First-principles data

Formula	Space group	System	Theory	Remark	Result
second TS of Si-N bond scission by the HF2⁻ ion in aqueous solution (Si(NH2)(OH)2-NH2 cluster model of silicon nitride)	-	3 further explicit waters, etchant at 1 mol/L, associative path; at this point: Si-N breaks	B3LYP-D4/C-PCM	-	Si(central)–N(leaving) bond length 2.741 Å; imag. freq. (abs. value) 87 cm^-1
Si	-	substitutional Sb, defects of charge +1 at 1 × 10²⁰ cm⁻³, no scattering by free electrons or holes	HSE06 (partly with r2SCAN force constants) + T-matrix and Boltzmann transport	the same calculation in r2SCAN missed its lab check on dopants that give free carriers	mean inverse phonon lifetime at 1 THz from the defect mass difference alone 0.34 ns⁻¹; mean inverse phonon lifetime at 1.5 THz from the defect mass difference alone 2.4 ns⁻¹; mean inverse phonon lifetime at 2 THz from the defect mass difference alone 13 ns⁻¹; mean inverse phonon lifetime at 3 THz from the defect mass difference alone 320 ns⁻¹; mean inverse phonon lifetime at 4 THz from the defect mass difference alone 88 ns⁻¹; mean inverse phonon lifetime at 6 THz from the defect mass difference alone 61 ns⁻¹
Si (Fd-3m) doped with 0.463 at.% substitutional C (2.3×10²⁰ cm⁻³)	-	neutral dopants in a periodic supercell, undoped r2SCAN lattice parameters, without SOC	TASK on r2SCAN geometries	not checked against measurements	EV(doped) − EV(undoped) with the host cores aligned -0.001 eV; band-unfolding weight of the VBM state 99 %; proportion of the VBM wavefunction residing on C 0.4 %; change in CBM energy due to doping, with the host atom cores as reference 0.002 eV; Bloch spectral weight of the CB edge 98 %; C share of the CB edge 0.5 %
CHCHCCH* fragmentation step giving C2H2* + CHC* on an Mo(110) slab	-	-	r2SCAN+rVV10//rev-vdW-DF2	the same calculation in rev-vdW-DF2 missed its lab check	energy barrier for the surface reaction from the adsorbed initial state 0.40 eV
reaction SiHI2* → SiHI* + I* on Si-terminated ZrSi2(021) (axes c < a < b)	-	-	harmonic transition-state theory on optB88-vdW//rev-vdW-DF2	the same calculation in rev-vdW-DF2 missed its lab check on barriers	log10 of the forward rate constant in s⁻¹ at 200 °C 11.7; log10 of the forward rate constant in s⁻¹ at 300 °C 11.9; log10 of the forward rate constant in s⁻¹ at 400 °C 12.0; lg(k_rev/s⁻¹) at 300 °C, site-normalised, unit coverages 4.5
reactant complex of the gas-phase ligand exchange MoCp(CO)2(NO) + AlH3 → MoH(CO)2(NO) + AlH2Cp	-	spin multiplicity 1	ωB97M-V//ωB97X-D3(BJ)	not checked against measurements	relative enthalpy at 298 K (vs. separated reactants) -68.2 kJ mol⁻¹
reaction Ru(C6H6)(chd)* → Ru(chd)* + C6H6* on Ru(0001) precovered with 10.1 H per nm²	-	1.59 nm² cell, chd: 1,3-cyclohexadiene	harmonic transition-state theory on rev-vdW-DF2	this method missed its lab check on clean surfaces' barriers; the search may have missed a lower arrangement of the layer; the path may rise further; any barrier to entering the layer is left out; only an estimate, as no saddle converged; may be too fast, as any rise to the separated fragments isn't counted	log10 of the reactive sticking coefficient at 300 °C, neglecting site blocking by the layer -0.1
the reaction Ti(N(CH3)2)4(g) + Al(CH3)3(g) + 7/2 H2(g) → TiAl(s) + 4 HN(CH3)2(g) + 3 CH4(g)	-	-	CCSD(T) with measured sublimation enthalpies and rev-vdW-DF2's formation energy of the solid	-	heat of reaction at 298 K (ΔH) -0.67 eV
the Σ5 (210)[001] symmetric tilt grain boundary in CsCl-type RhAl	-	-	PBEsol + Landauer transport	the same calculation in r2SCAN missed its lab check on pure metals' clean boundaries	ASR (area-specific resistance) 3.24 fΩ m²; average electron reflection coefficient 59.1 %; G/A (Landauer) 0.1826 ×10¹⁵ S/m²
a-HfO2 with an OH site density of 6.7 sites/nm²	-	reaction [C4H9S]* + Hf(NMe2)4 → NMe2* + [C4H9S]Hf(NMe2)3 (Hf(NMe2)4 = tetrakis(dimethylamido)hafnium) at a full inhibitor layer of butanethiol (bound by BuSH + OH* → C4H9S* + H2O; 3.3 per nm²), 1.19 nm² supercell, gas pressure 10 Pa	transition-state theory on r2SCAN+rVV10	not checked against measurements; from a constrained structure, not a true saddle; one patch of a glass that a learned potential made; with estimated vibrations	log₁₀ of the net reaction rate per surface site (s⁻¹) at 150 °C, side reactions ignored -10.7; log₁₀ of the net reaction rate per surface site (s⁻¹) at 250 °C, side reactions ignored -10.1; log₁₀ of the net reaction rate per surface site (s⁻¹) at 350 °C, side reactions ignored -9.7
HCl adsorbed on bare Re(0001)	-	coverage 0.95 per nm², intact	vdW-DF2	the same calculation in r2SCAN+rVV10 missed its lab check; at best metastable, as a reacted form is lower in r2SCAN+rVV10	binding energy to the surface (negative if bound) -0.18 eV
β-Si3N4(0001) with NH2 and NH coverages of 6.0 and 6.0 nm⁻²	-	band of the scissor of NH2 bonded to Hf and Si (one mode per cell) at the reacting site after the step N-H* + Hf(NMe2)4 → N-Hf(NMe2)3* + HNMe2, cell covering 1.5 square nanometres	PBEsol	such values missed their lab check in r2SCAN+rVV10; the product may have lower forms	ν̃_harm 1507 cm^-1
aqueous H2NSO3⁻	-	singlet; ligand, in any protonation state: sulfamate	B3LYP-D4/C-PCM with no outer waters	-	harmonic frequency of the highest-energy normal mode 3570 cm^-1
CH2CH(ads) → CH2C(ads) + H(ads) on Si-terminated RhSi(011) (MnP type, axes b < a < c)	-	-	r2SCAN+rVV10//rev-vdW-DF2	not checked against measurements	surface reaction energy ΔE, each adsorbate in its own cell 0.47 eV
4H-SiC	P63mc	Be on Si's site, 4H polytype, hexagonal (h) Si site, charge -2	PBEsol	-	on-site spring constant k_min of beryllium in the most compliant direction 10.1 eV/Å²; intermediate principal value of the onsite force-constant tensor Φii of the beryllium atom 10.7 eV/Å²; on-site IFC of Be (stiffest axis) 10.7 eV/Å²
reaction Ti(N(CH3)2)2Cl2* + H* → Ti(N(CH3)2)2Cl* + HCl* on Si-terminated C54-TiSi2(111)	-	-	rev-vdW-DF2	-	Ti-Cl bond length in the transition state (breaking bond) 3.54 Å; TS Cl···H distance (bond formation) 1.36 Å; modulus of the imaginary harmonic frequency of the transition structure on a rigid slab 71 cm^-1; Q_ads^TS (Bader, net) -0.70 e; ZPE correction to Ea,fwd -0.05 eV
gaseous NiCl2(NMe3)	-	-	r2SCAN-D4//PBE0-D3(BJ)	-	EBS(MS = 0) − E(S = 1) 43.5 kJ mol⁻¹
AlN	-	interstitial Pt	r2SCAN	the spin is unsure; a lower state may be missing	Pt site-projected magnetic moment inside the PAW augmentation sphere, defect charge +1 0.47 μB
Si–Ge bond oxidation in Si(OH)3-GeH3 (SiGe cluster model) by aqueous H2O2	-	stepwise oxidation mechanism, 3 additional explicit waters, etchant concentration 1 mol/L	ωB97M-V/C-PCM//B3LYP-D4	this method missed its lab check	ΔGRC relative to isolated reactants (T = 25 °C) 16.3 kJ mol⁻¹; ΔG of the adduct intermediate with respect to the separate reactants at 25 °C 73.3 kJ mol⁻¹; Gibbs energy of the second transition state relative to the separated reactants (Ge-O forms, Si-Ge breaks, O-O breaks and 2 H transfers, 25 °C) 94.6 kJ/mol; Gibbs free energy change from the separated reactants to the product complex at 25 °C -456.2 kJ mol⁻¹
reaction Mo(CH3NCH2)* → Mo* + CH3NCH2* on Si-terminated hexagonal MoSi2(10-11)	-	-	RPBE//rev-vdW-DF2	the surface itself rearranges	energy barrier for the surface reaction from the adsorbed initial state 1.22 eV
gas-phase reaction Sr(OMe)2 → Sr(OMe) + OMe	-	-	ωB97M-V//PBE0-D3(BJ)	not checked against measurements	bond dissociation enthalpy (BDE) at 298 K 378.8 kJ mol⁻¹; Gibbs free energy change of the reaction at 298 K and 1 bar 342 kJ mol⁻¹; Gibbs free energy change of the reaction at 500 K and 1 bar 314 kJ mol⁻¹; Gibbs free energy change of the reaction at 700 K and 1 bar 286 kJ mol⁻¹
gaseous Mo(MeCp)(CO)2	-	name: dicarbonyl(methylcyclopentadienyl)molybdenum	PBE0-D3(BJ)//ωB97X-D3(BJ)	a ground state's spin is unsure	adiabatic ionisation energy 6.81 eV
gas-phase dissociative electron attachment e⁻ + SiH3(iPr-amd) → SiH2(iPr-amd)⁻ (rearranged) + H	-	iPr-amd: N,N'-diisopropylacetamidinato	B2GP-PLYP-D3(BJ)//ωB97X-D3(BJ)	not checked against measurements	thermochemical threshold at 0 K 2.39 eV
gas-phase reaction Al(N(CH3)2)(C2H5)2 → Al(N(CH3)2) + CH3CH2CH2CH3	-	-	ωB97M-V//PBE0-D3(BJ)	not checked against measurements	298 K enthalpy of reaction 94.9 kJ mol⁻¹